DFT results

When RuO2 (P42/mnm) is measured, the work function is 4.8 eV. rutile RuO2 (001) (t_film = 7.7 Å) was studied in r2SCAN+rVV10, where its workfunction equals 4.4 eV.